Calculated properties

Formula  Case  Method  Remark  Result
an O vacancy near the interface of amorphous Al2O3 on amorphous InGaZn4O7  1.4 Å into the amorphous InGaZn4O7 from interface 2, at a site bonded to 2 In + 2 Zn  HSE06  one site in one model; the glass itself may hold the carrier; not converged with the cell's size; a lower structure may be missing; this method missed its lab check  (+2/0) charge transition level above the VBM of amorphous InGaZn$_4$O$_7$ 2.32 eV; thermodynamic transition level (+2/0), energy below the conduction band minimum of amorphous InGaZn$_4$O$_7$ 0.16 eV; (+2/0) charge transition level above the VBM of amorphous Al$_2$O$_3$ 2.46 eV; thermodynamic transition level (+2/0), energy below the conduction band minimum of amorphous Al$_2$O$_3$ 2.98 eV
clean Ru(0001)  Hf(NO3)4 adsorbed on a full inhibitor layer of acetylacetone (enol) (bound by Hacac → C5H7O2* + ½ H2; 2.5 per nm²), 1.57 nm² cell  transition-state theory on optB88-vdW//r²SCAN+rVV10  not checked against measurements; it binds more strongly between the inhibitors; the adsorbed precursor is ionized, so this holds only at about one per cell; with estimated vibrations  activation energy for molecular desorption from the Arrhenius equation at 250 °C 1.08 eV; log10 k$_{des}$ (k$_{des}$ in s⁻¹) for desorption of the intact molecule at 150 °C 4.8; log10 k$_{des}$ (k$_{des}$ in s⁻¹) for desorption of the intact molecule at 250 °C 7.2; log10 k$_{des}$ (k$_{des}$ in s⁻¹) for desorption of the intact molecule at 350 °C 8.9
the aqueous equilibrium [Ce(H2O)9]⁴⁺ + C3H2O4²⁻ ⇌ [Ce(C3H3O4)(OH)(H2O)6]²⁺ + 2 H2O  ligand, in any protonation state: malonate  ωB97M-V/SMD//B3LYP-D4 with no outer waters  this method missed its lab check; the method's mean absolute error on like measurements is 8.1 log units  common logarithm of the equilibrium binding constant at 25 °C 27.9; standard free energy of reaction (ΔG°_r, 25 °C) -159.1 kJ/mol
isolated Fe⁰–Ba⁰ atom pair  lowest electronic state found, head-on collision, by centre-of-mass energy  scalar-relativistic MP2  not checked against measurements; far from CCSD(T), as second order isn't enough  r$_{min}$ at 3 eV 1.549 Å; r$_{min}$ at 10 eV 1.462 Å; r$_{min}$ at 30 eV 1.303 Å
the gas-phase reaction Ti(NEt2)(OMe)3 → TiH(OMe)3 + EtN=CHMe  -  PBE0-D3(BJ)  not checked against measurements  enthalpy of activation at 298 K (one step) 178.3 kJ/mol; entropy of activation at 298 K and 1 bar (one step) -27 J/(mol K)
a free-standing (101) film of 5 cation layers cut from tetragonal (P42/nmc) HfO2  indexed on a 3.6 × 3.6 × 5.2 Å cell, with 4 × (O added as a peroxide) on each face per 45 Å² cell  r²SCAN+rVV10  not checked against measurements; the film left that phase as it relaxed, and what it became depends on the search  mean bond length of peroxide O bound to 3 cations (at the face with the lower vacuum level) 2.22 Å; mean Bader charge of peroxide O bound to 3 cations (at the face with the lower vacuum level) -0.75 e
2H-MoS2 (P63/mmc) with Br on 6.25% of the S sites (2.3×10²¹ cm⁻³)  bulk layered crystal, periodic array of neutral dopants, at the undoped r2SCAN+rVV10 lattice, no spin-orbit coupling  TASK on r²SCAN+rVV10 geometries  not checked against measurements; its carriers are neither clearly free nor bound; the conduction band edge is ill-defined  doping-induced shift of the lowest sublevel of the split conduction band edge (majority spin) -0.630 eV; spectral weight of the lowest-energy component of the split conduction band edge E$_c$ for majority-spin electrons 17 %; doping-induced conduction band edge shift ΔE$_c$ for the second split level from the bottom (majority spin) -0.238 eV; spectral weight of the second-lowest level into which the conduction band edge splits (majority spin) 30 %; shift on doping of the third-lowest level into which the conduction band edge splits (majority spin) -0.115 eV; spectral weight of the third-lowest level into which the conduction band edge splits (majority spin) 25 %
aqueous cleavage of the Si-O bond of Si(OSiH3)2(CH3)-OSiH3 (a cluster model of a low-k organosilicate) by water (helped by H2PO4⁻)  3 further explicit waters, etchant at 1 mol/L, associative path  ωB97M-V/SMD//B3LYP-D4  this method missed its lab check; the change with temperature is unreliable  activation free energy at 80 °C (largest rise from the reactants or any earlier minimum) 96.4 kJ/mol; lg(k/s⁻¹) per bond from Eyring theory at 80 °C and c(etchant) = 1 mol/L -1.4; activation free energy at 160 °C (largest rise from the reactants or any earlier minimum) 113.4 kJ/mol; lg(k/s⁻¹) per bond from Eyring theory at 160 °C and c(etchant) = 1 mol/L -0.7